Computed values

r²SCAN predicts that AgAu4Ti in Pmmm has a mean Ti Bader volume of 10.3 Å³, a mean Ag Bader volume of 15.6 Å³ and a mean Au Bader volume of 19.4 Å³.